DFT results

With r²SCAN, we obtain for the (110) surface of MgMo2O6 (P42/mnm) a NH3 adsorption energy (r2SCAN) of -1.10 eV.